Simulation summary

| formula | space group | functional | result |
|---|---|---|---|
| FeAl$_3$ | #63 | r²SCAN | shortest Fe–Al distance 2.37 Å |
| Ag2Al3 | P-1 | r²SCAN | shortest Ag–Al distance 2.77 Å; shortest Al–Al bond length 2.78 Å |
| Bi$_4$Pd$_6$O$_{19}$ | #197 | r²SCAN | shortest Pd–O distance 1.95 Å; shortest Bi–O distance 2.44 Å |
| Li$_3$Eu$_2$NbN$_4$ | #15 | r²SCAN | shortest Nb–N distance 1.94 Å; shortest Li–N distance 1.96 Å; shortest Eu–N distance 2.53 Å |
| MnZrCl$_6$ | #148 | r2SCAN+U+rVV10 | shortest Zr–Cl distance 2.47 Å; shortest Mn–Cl distance 2.54 Å |
| PdPt$_2$Cu$_2$ | #65 | r²SCAN | shortest Pd–Cu distance 2.63 Å; shortest Pt–Cu distance 2.63 Å |
| CeCmZr$_2$O$_7$ | #74 | r2SCAN+U | shortest Zr–O distance 2.10 Å; minimum Cm–O interatomic distance 2.31 Å; shortest Ce–O distance 2.33 Å |
| Y$_4$NS$_2$ | #166 | r²SCAN | shortest Y–N distance 2.49 Å; shortest Y–S distance 2.77 Å |
| Rh$_{14}$IrCu | #38 | r²SCAN | shortest Rh–Ir distance 2.65 Å; shortest Rh–Rh bond length 2.66 Å; shortest Rh–Cu distance 2.67 Å |
| ZrInAl$_2$ | #119 | r²SCAN | shortest In–Al distance 2.85 Å; shortest Zr–Al distance 2.85 Å |
| C$_{10}$H$_{14}$O$_2$ | #14 | r2SCAN+rVV10 | shortest C–H distance 1.08 Å; shortest C–O distance 1.37 Å; shortest C–C bond length 1.39 Å |
| FrAuPaTe$_3$ | #63 | r2SCAN+rVV10 | shortest Au–Te distance 2.75 Å; shortest Pa–Te distance 3.08 Å; shortest Fr–Te distance 3.86 Å |
| Li2MgHg4Cd | R-3m | r²SCAN | shortest Mg–Hg distance 2.88 Å; shortest Li–Hg distance 2.92 Å; shortest Hg–Cd distance 2.98 Å |
| ScTiIr | #62 | r²SCAN | shortest Ti–Ir distance 2.47 Å; shortest Sc–Ir distance 2.72 Å |
| Ta2Ga | I4/mcm | r²SCAN | shortest Ga–Ga bond length 2.55 Å; shortest Ta–Ga distance 2.69 Å |
| V2Ru3Ir | P2/m | r²SCAN | shortest V–Ru distance 2.52 Å; shortest V–Ir distance 2.58 Å |